Simulation summary

Compound; Space group; System; Theory; ⁶⁹Ga quadrupolar coupling constant C_Q [MHz]; η; Site spin magnetisation (Voronoi-cell integration) [electrons]; Spin-up minus spin-down s occupation in the atom's PAW sphere [electrons]; p-orbital spin population in the atom's PAW sphere [electrons]; d contribution to the site's PAW-sphere spin magnetisation [electrons]
wurtzite GaN; P6₃mc; complex formed by a substitutional Li impurity at the Ga site and a substitutional Sc impurity at the Ga site, charge 0, spin 1, about Cs symmetry, nucleus: Ga with 4 N at 1.93 to 1.95 Å, 1.95 Å from the atom with the most spin, mean of 2 alike; HSE06; 13.8; 0.23; -0.006; -0.006; -0.011; 0.009